Computed values

PET-OMat-S (machine-learned potential) gives tetragonal BaPbZr2O6 (P4/mmm) (+3% uniaxial strain along [110]) a V/N of 15 Å³/atom.
GGA-PBEsol gives orthorhombic TaNbW2O8 (Cmm2) (+2% biaxial strain in the (010) plane) (remark: doubtful: the cells may differ in a second way, such as a distortion that only some of them made, so their differences needn't come from the stated change) a V/N of 12 Å³/atom.